At the LAK level, AlInP2 in Cm (remark: doubtful: it includes the strain energy of another functional's geometry) shows a mixing enthalpy with respect to P63mc InP and P63mc AlP of 27.66 meV/atom.